Simulation summary

chlorine substituted for nitrogen at the (10-12) twin boundary in WC-structured TaN, solute coverage of one atom per 0.69 nm² | r2SCAN meta-GGA (remark: not checked against measurements) | solute binding energy at the most stable site relative to a substitutional site in bulk TaN, negative if bound: -2.67 eV